Computed values

At the ωB97M-V//r2SCAN+rVV10 level, the reaction [C4H10O3P]* + Mo(cht)(CO)3 → [C4H10O3P]Mo(cht)(CO)2* + CO (Mo(cht)(CO)3 = tricarbonyl(cycloheptatriene)molybdenum) at a full inhibitor layer of butylphosphonic acid (bound by BuPO3H2 + OH* → PC4H10O3* + H2O; 3.4 per nm²), less one molecule per cell, on OH-terminated amorphous SiO₂ (4.1 OH nm⁻²) (1.45 nm² cell) (remark: not checked against measurements; an unconfirmed saddle; one patch of a glass that a learned potential made; the slab has a lower form) shows a transition-state energy (relative to the separated reactants) of 0.50 eV and an activation barrier (from the adsorbed state) of 1.28 eV.